DFT results

Calculations on a substrate-free Hf0.5Zr0.5O2 film 8 cation layers thick, cut parallel to the (-101) plane of the monoclinic P21/c crystal (alternating Hf and Zr planes, 3 O replaced by NH per 35 Å² cell on each surface) with PBEsol on r2SCAN+rVV10 geometries (remark: not checked against measurements; sensitive to the arrangement of H) yield a magnitude of the vacuum-level offset between the two faces of 0.01 eV.